Simulation summary

K2AgVCl6 (space group P-3m1) / GGA-PBEsol / elastic constant C13: 4.74 GPa / elastic constant C33: 26.56 GPa / elastic constant C44: 0.86 GPa / largest spin moment on one atom: 1.794 μB / Poisson's ratio (Hill average): 0.368
Hf2S3Se (space group P3m1, No. 156), arsenic substitutional on sulfur (site 1 of 6), 4.17% As substitution / rVV10 (remark: doubtful) / net spin moment of the cell: 0.333 μB / largest spin moment on one atom: 0.090 μB
HgBeS2 (space group I-42d, No. 122), zinc substitutional on beryllium, 1 out of 8 / WC (remark: doubtful: it includes the strain energy of another functional's geometry) / substitution energy: 0.62 eV
Cu4SnSb (space group F-43m), As substituting for Sn, 1 in 4 / WC / density of states within about 0.4 eV of the Fermi level: 0.340 states/eV per atom
HgVO3 (space group P-1) / TASK / computed band gap: 2.42 eV
Sn4Si3Ge (space group P3m1, No. 156) / MACE-MPA-0 (machine-learned potential) / formation energy: 0.11 eV per atom
Ir2FeNb (space group P4/mmm, No. 123) / OFR2 / density of states within about 0.4 eV of the Fermi level: 0.710 states/eV per atom / spin polarisation near the Fermi level: -16.32 % / largest spin moment on one atom: 1.687 μB
NiBaO3 (space group P63mc, No. 186), cobalt substitutional on nickel, 1 out of 6 / GGA-PBEsol / lattice constant a: 5.581 Å / lattice constant c: 4.787 Å / mean distance from the doped site to its 6 nearest neighbours: 1.868 Å / change in volume per atom: -0.309 %
Bi4Ni (space group P4/nbm, No. 125), (100) facet, film thickness 13.0 Å / HISS+SOC / computed band gap: 0.00 eV
InCo4S8 (space group F-43m, No. 216), (001) facet, film thickness 14.4 Å / GGA-PBEsol / mean distance to the nearest neighbour: 2.214 Å / distance between the film's outermost nuclei: 12.50 Å / shortest distance between two atoms: 2.109 Å
Li4CaSb2 (space group R-3m), (11-20) surface, 9.3 Å film / GGA-PBEsol / surface energy: 0.61 J/m²
MoW3S6Se2 (space group P-6m2, No. 187), neutral selenium vacancy, 36 atoms per supercell, pure elements as reference / r²SCAN (remark: doubtful: it includes the strain energy of another functional's geometry) / formation energy: 2.56 eV
BiHgAs (space group P3m1, No. 156), (11-20) facet, film thickness 4.1 Å / r²SCAN / computed band gap: 0.44 eV
TlCsF2 (space group C2/m, No. 12) / DFT-LDA / computed band gap: 3.57 eV
CaCsHF2 (space group P4/mmm, No. 123), barium substitutional on cesium, 1 out of 8 / HSE / computed widest gap near the Fermi level: 5.233 eV / computed gap between filled and empty levels: 0.000 eV
Fe2Co7Al3 (space group Immm) / EAM (force field) / transverse speed of sound in a polycrystal: 3.015 km/s / elastic Debye temperature: 438.9 K
Fe2CaBa3O9 (space group P-3m1, No. 164), gallium substitutional on iron, 1 out of 6 / DD-PBE0 / computed widest gap near the Fermi level: 1.184 eV / computed gap between filled and empty levels: 0.000 eV / net spin moment of the cell: 1 μB / largest spin moment on one atom: 2.355 μB
AlHf6N (space group R-3, No. 148), (11-20) facet, film thickness 8.3 Å / mBEEF / density of states within about 0.2 eV of the Fermi level: 0.928 states/eV per atom
GaIn7AsSb7 (space group P1, No. 1), neutral indium vacancy (site 5 of 7), 48 atoms per supercell / BEEF-vdW (remark: doubtful: the moment doesn't fit the electron count, so bands are partly filled on this k-mesh) / net spin moment of the cell: 0.616 μB / largest spin moment on one atom: 0.050 μB
Ga2InP3 (space group Pm, No. 6) / r²SCAN / lattice constant a: 6.879 Å / lattice constant b: 3.954 Å / lattice constant c: 9.708 Å
monoclinic Bi2Rh / GGA-PBEsol / computed band gap: 0.00 eV [experimental value: Bi2Rh (phase not stated): band gap = 0 eV (a metal, no gap)]
MnRb2Se2 (space group Ibam, No. 72) / PBEsol+DMFT (remark: not the ground state) / largest lasting moment of a d shell in the paramagnet: 4.791 μB / largest instantaneous moment of a d shell: 4.813 μB
HgCdS2 (space group R-3m, No. 166) / HSE / computed band gap: 1.52 eV
delafossite PdCoO2 (space group R-3m), Nb substituting for Co, 1 in 7 / r²SCAN / lattice constant a: 2.854 Å / lattice constant c: 18.12 Å / mean distance from the doped site to its 6 nearest neighbours: 2.004 Å / change in volume per atom: 4.173 %